Calculated properties

Mn2Pd4InAs [R-3m] by MACE-MPA-0 (machine-learned potential) (remark: without LO-TO splitting) -> highest zone-center phonon frequency 172 cm-1
B1 Mn6 Zr2 [Fm3̄m], ↑↑ spin arrangement by DFT (PBEsol) -> lattice constant a 7.713 Å, density 7.569 g/cm³, mean distance to the nearest neighbour 2.184 Å
Cd1 Hg3 S2 Se2 [Cmm2] by TM -> reflectance at 589 nm 29.75 %, refractive index at 589 nm 3.188, extinction coefficient at 589 nm 0.784, refractive index at 193 nm 2.097, extinction coefficient at 193 nm 1.480
Au1 Ga1 Sc1 [P6̄m2] by PET-OMAD-S (machine-learned potential) -> formation energy -0.79 eV/atom
Cd1 Cu1 F5 [C2/m] by SevenNet-0 (machine-learned potential) -> volume 13.9 Å³/atom
cubic CoO [Fm3̄m] by HSE06 hybrid DFT (remark: not the ground state; doubtful: the run may have ended in a false, metastable or unconverged electronic or spin state) -> calculated band gap 0.00 eV
Cu2 Mg1 N4 W1 [I4̄2m] by MS-B86bl -> calculated band gap 0.00 eV
Cd2 Mg2 Se3 Te1 [C2] by HSEsol -> calculated band gap 2.21 eV
Au2 Ir1 La4 Rh3 [Cm], under uniaxial strain of +2.25% in the [100] direction by DFT (PBEsol) -> volume 22.4 Å³/atom
L12 Fe3Pt [Pm-3m], spins up-up-down by DFT (PBEsol) -> mean Fermi velocity 2.044 10⁵ m/s, largest spin moment on one atom 2.375 μB; vs experiment: Fe3Pt (Cu3Au type, Pm-3m): ordered moment = 2.7 μB (for Fe, 4.2 K, atomically ordered)
CoRu8 [I4/mmm] by GFN1-xTB (tight binding) (remark: without LO-TO splitting) -> highest zone-center phonon frequency 211 cm-1
Co2 Mn1 Pd4 Pt1 [Fmm2] by MACE-MPA-0 (machine-learned potential) -> lowest optical phonon at the zone centre (negative if imaginary) -41.16 cm⁻¹
Al1 Co2 Pd2 Ti2 Zn1 [P4̄m2] by SevenNet-0 (machine-learned potential) -> volume 13.7 Å³/atom
MnAu2 [I4/mmm] by DFT-LDA -> net magnetic moment 1.27 μB/atom; vs experiment: saturation moment per atom = 1.16 μB (tetragonal, in a saturating field, field-induced ferromagnetic state, extrapolated to infinite field and 0 K, magnetization)
Ti4CrN4 [I4/m], +2.4% biaxial strain in the (001) plane by r2SCAN meta-GGA -> density of states within about 0.2 eV of the Fermi level 0.523 states/eV per atom, spin polarisation near the Fermi level -0.23 %, largest spin moment on one atom 2.476 μB, energy relative to the unstrained cell 12.03 meV/atom, mean in-plane stress, positive in tension 6.935 GPa
PbMg2Se2Te [Immm] by HSE06 hybrid DFT -> calculated band gap 1.07 eV
Co1 Mo2 Ni2 Si4 [P3m1] by PET-OMat-S (machine-learned potential) -> shear modulus (Hill average) 52.60 GPa, Young's modulus (Hill average) 143.2 GPa, elastic constant C11 222.2 GPa, elastic constant C12 144.9 GPa, elastic constant C13 142.1 GPa, elastic constant C33 240.3 GPa
Mo1 Re1 Se6 Ti1 [Cm] by optB88-vdW -> density of states within about 0.2 eV of the Fermi level 0.240 states/eV per atom
Nb11Ru [Immm], +1.5% uniaxial strain along [010] by DFT (PBEsol) -> volume 17.1 Å³/atom
Cs1 Mo1 O6 S1 [P312] by MACE-MPA-0 (machine-learned potential) -> bulk modulus 44 GPa
CrO3 [Pm-3m] by optB86b-vdW+U (remark: not the ground state) -> net magnetic moment 0.17 μB/atom
Co1 Ni1 Pt1 Ta1 [F4̄3m] by HSE06 hybrid DFT (remark: doubtful: the cell is unstable against strain in DFT) -> elastic constant C11 173.5 GPa, elastic constant C12 307.8 GPa, elastic constant C44 125.0 GPa
Hf6 N6 S2 Te1 [P3̄1m] by DFT (PBEsol) -> density 10.13 g/cm³, mean distance to the nearest neighbour 2.249 Å, lattice constant a 6.220 Å, lattice constant c 6.589 Å, mean distance from the Hf site to its 4 nearest neighbours 2.127 Å
Ag5 Pt1 [C2/m] by r2SCAN meta-GGA (remark: doubtful: two programs disagree under PBEsol) -> volume 16.9 Å³/atom